bare TiN(100), reaction Hf(NEtMe)4 → Hf(NEtMe)3* + NEtMe* (dissociative adsorption), 1.16 nm² cell by r2SCAN+rVV10 -> zero-point energy correction to the reaction energy from the separated reactants to the product 0.00 eV